Simulation summary

compound, space group, system, theory, remark, result
CCHCHCCHCHCH2CO on the (211) surface of rhodium, -, -, optB88-vdW//rev-vdW-DF2, the same calculation in rev-vdW-DF2 missed its lab check, "E_form (ref. CH4(g), H2O(g), H2(g)) 7.23 eV"
m-HfO2, -, "Cu on the Hf site, net spin 1 μB at charge 0 and 2 μB at charge -1, in a metastable form at charge 0", DD-r2SCAN, the same atoms are lower as another defect; may be a broken-symmetry spin state; the spin is unsure; the host also self-traps holes; such values missed their lab check, "vertical excitation energy from the VBM to the defect level, initial charge state 0 2.40 eV"
gas-phase dissociative electron attachment e⁻ + B(allyl)Cl2 → BCl2 + allyl⁻, -, -, PBE0-D3(BJ)//ωB97X-D3(BJ), not checked against measurements, reaction threshold energy from thermochemistry at 0 K 3.24 eV
reaction H2* → 2 H* on Ru(0001) precovered with 1.9 PhEt per nm², -, "1.59 nm² cell, PhEt: ethylbenzene", rev-vdW-DF2, not checked against measurements; an adsorbed state may be short-lived, "reaction energy E_rxn, non-interacting separate adsorbates -0.66 eV"
Si-terminated PtSi(011) slab (axes b < a < c) carrying adsorbed PtI2, -, -, optB88-vdW//rev-vdW-DF2, the same calculation in rev-vdW-DF2 missed its lab check, "adsorption energy (negative values indicate binding) -4.50 eV; E_form (ref. Pt(s), HI(g), H2(g)) -2.89 eV"
"Si(100)-(2×1), with one F on each dimer atom", -, "etch step (*Si)GeF3 + *Si-F → *Si + *Si + GeF4(g) (GeF4 leaving, with a neighbour's F; once the site has reacted with 2 F2; Ge in place of the reacting Si atom), 1.18 nm² cell", RPBE//r2SCAN+rVV10, not checked against measurements, reaction energy excluding product desorption 1.26 eV
"IM2 (aqueous Hf–O cleavage by HF2⁻, Hf(OH)3-OHf(OH)3 cluster model of HfO2)", -, "no further explicit waters, etchant at 1 mol/L, a path on which the metal first binds the new group; at this point: with the bond whole and a new group other than water on the metal", B3LYP-D4/C-PCM, -, Hf–O distance to the leaving group 2.059 angstrom
"Cl adatom on bare TiN(111), Ti-terminated", -, -, RPBE, not checked against measurements; the program warned about an electronic state; the slab's magnetism may be an artefact, energy of adsorption from the free atom (negative for stable adsorption) -4.737 eV
amorphous indium-zinc oxide (1:3 In:Zn), -, "Zn atom (bonded to 4 O; 3.06 Å from the defect) at interstitial H (charge -1; as H on metal; nearest metals Zn at 1.6 Å, Zn at 1.7 Å, In at 2.7 Å, Zn at 2.7 Å and In at 2.8 Å)", DFT (r2SCAN), "not checked against measurements; a learned potential made the glass; usually not the lowest form at this charge; without the cell's charged background, about 0.2 eV higher per unit of positive charge; with the core hole its sign may differ", "Zn 1s XPS binding energy shift (initial-state approximation) referenced to the mean of all Zn sites in the defect-free film 0.14 eV; Zn 1s binding energy shift in the initial-state approximation, relative to the same atom without the defect 0.02 eV"
the gas-phase dissociative ionization e⁻ + GeCl2I → GeCl2 + I⁺ + 2 e⁻, -, -, PBE0-D3(BJ)//ωB97X-D3(BJ), not checked against measurements, reaction threshold energy from thermochemistry at 0 K 11.30 eV
cubic zinc-blende AlN with Ge substituted on 12.5% of the cation sites and 4.17% of the cation sites left vacant for charge compensation, -, "stress-free, one quasi-random Al40Ge6N48 cell", DFT (LDA), not checked against measurements, ΔE vs. wurtzite (B4) 46.8 meV per formula unit
gaseous AlMe(OiPr)⁻, -, "singlet, anion of: isopropoxo(methyl)aluminium", ωB97X-D3(BJ), -, Al Hirshfeld charge -0.15 e; charge on the methyl ligand from Hirshfeld population analysis -0.39 e; total Hirshfeld charge of the OCH(CH₃)₂ fragment -0.47 e
the gas-phase dissociative electron attachment e⁻ + SiI(OMe)3 → Si(OMe)3 + I⁻, -, -, r2SCAN-D4//ωB97X-D3(BJ), not checked against measurements, reaction threshold energy from thermochemistry at 0 K 0.48 eV
"H-transfer step from adsorbed SiHF2 to the Ir(111) surface, SiHF2* → SiF2* + H*", -, -, rev-vdW-DF2, not checked against measurements, "reaction energy E_rxn, non-interacting separate adsorbates -1.02 eV"
the aqueous half-reaction [Cu(C7H5O2)(H2O)5]⁺ + e⁻ ⇌ [Cu(C7H5O2)(H2O)] + 4 H2O, -, "ligand, in any protonation state: benzoate", PBE0-D3(BJ)/SMD//B3LYP-D4 with 12 explicit outer waters, the method's mean absolute error on like measurements is 0.19 V, standard-state reduction potential referenced to SHE 0.11 V
InGaZnO4 with an amorphous structure, -, "In atom (neighbours O at 2.09, 2.12, 2.19, 2.20 and 2.20 Å; nearest metal Ga at 2.92 Å; 6.23 Å from the defect) at an O vacancy holding one H (charge 0; as H on metal; the missing O was bonded to 1 In, 1 Ga and 1 Zn; nearest metals Ga at 1.8 Å, Zn at 2.1 Å, In at 2.5 Å, Zn at 2.7 Å and Zn at 3.2 Å)", HSE06 on r2SCAN geometries, a learned potential made the glass; it may ionize in a larger cell; this form is never the stable one in HSE06, l = 0 component of the spin population in the atom's PAW augmentation sphere 0.003 electrons; p-orbital spin population in the atom's PAW sphere 0.000 electrons; atomic d spin population ρd within the PAW radius 0.000 electrons
Al2O3 on (0001) GaN, -, O atom (bonded to 3 Al at 1.81 to 1.94 Å; 2.1 Å from the defect's centre; 4.7 Å into the amorphous Al2O3 from the interface at the Ga face (0001) of GaN) at an O vacancy (charge 0; 4.8 Å into the amorphous Al2O3 from the interface at the Ga face (0001) of GaN) in a stack, HSE06 ΔSCF, atoms' shifts narrowly missed their lab check; one small model of the interface; the glass has partly ordered, O 1s binding energy shift relative to the average inside the defect-free amorphous Al2O3 0.04 eV
Cu2O, Pn-3m, "N on the O site, in its lowest form at each charge", hybrid DFT (HSE06), not checked against measurements, "relaxation volume in charge state -1 with the Fermi level at the valence band maximum -2.6 Å^3; relaxation volume (charge state -1, electron reservoir at the CBM) -6.5 Å^3; slope of defect formation energy vs. (001) biaxial tensile strain, charge state -1, Fermi level at VBM 6 meV/%; strain derivative of the defect formation energy under uniaxial tension along [110], charge state -1, Fermi level at the VBM 2 meV/%"
bond scission in Ta(HCl)(NH)Cl3* to give Ta(NH)Cl3* and HCl* on the N-terminated ε-TaN(10-11) slab, -, -, harmonic transition-state theory on rev-vdW-DF2, this method missed its lab check on barriers; a reactant or product has no intact minimum, log10 of the forward rate constant in s⁻¹ at 200 °C 12.5; log10 of the forward rate constant in s⁻¹ at 300 °C 12.6; log10 of the forward rate constant in s⁻¹ at 400 °C 12.6
gaseous TiCl⁻, -, anion of: titanium monochloride, ωB97M-V//ωB97X-D3(BJ), -, GS spin multiplicity 3
"amorphous mixed oxide of indium, gallium and zinc in the atomic proportions 2:1:2", -, "Zn atom (with a share of the trapped electrons; neighbours O at 2.01, 2.14 and 2.16 Å; nearest metal In at 2.66 Å; 2.72 Å from the defect) at interstitial H (charge -1; as a hydroxyl; nearest metals Zn at 2.5 Å, In at 2.6 Å, Ga at 2.6 Å, Zn at 2.6 Å and Zn at 2.7 Å)", LAK ΔSCF on r2SCAN geometries, "not checked against measurements; a learned potential made the glass; it may ionize in a larger cell; metals trap two of the electrons, and in HSE06 such forms are almost never as stable as charge +1; without the cell's charged background, about 0.2 eV higher per unit of positive charge", "Zn 2p chemical shift in binding energy, referenced to the average of all Zn sites in the defect-free film 0.18 eV"
"atomic O adsorbed on fluorinated bixbyite In2O3(111), with 10.1 F per nm²", -, coverage 0.56 per nm², r2SCAN+rVV10, one of several forms of this termination; a bond of the surface opens, shortest adsorbate–surface O–In distance 2.07 angstrom; shortest adsorbate O–surface O bond length 1.48 angstrom
non-defect Zn-O bond near the interface of a-InGaZn4O7 covered by a-Al2O3, -, "0.2 Å into the amorphous Al2O3 from interface 1, total charge 0, reaction: among the atoms of Zn-O + HF, a step that breaks Zn-O, O-H, O-Al, Al-O, Al-O, Al-O, Al-O and F-H and forms Ga-O, O-Al, O-Al, O-Al, Al-O, Al-F, Al-O, Al-O, Al-O, Al-F, Al-O and O-H", DFT (r2SCAN), one path at one site in one model; an end point may not be fully relaxed; the path dips below its start; not checked against measurements, relative energy of the initial state (zero: separated neutral site and HF gas molecule) 0.21 eV
CH3N(a) → CH3(a) + N(a) on the (110) face of CsCl-prototype RuSi terminated by both Ru and Si, -, -, optB88-vdW//rev-vdW-DF2, the same calculation in rev-vdW-DF2 missed its lab check, "intrinsic activation energy of the surface step, from the adsorbed reactant 1.89 eV"